Simulation summary

Crystal  Space group  Method  States at the Fermi level per eV per atom of its element (Sr 4d)  States at the Fermi level per eV per atom of its element (Ir 5d)  States at the Fermi level per eV per atom of its element (In 5s)  States at the Fermi level per eV per atom of its element (In 5p)
SrIr₂In₉  #191  DFT-r2SCAN  0.20  0.19  0.030  0.13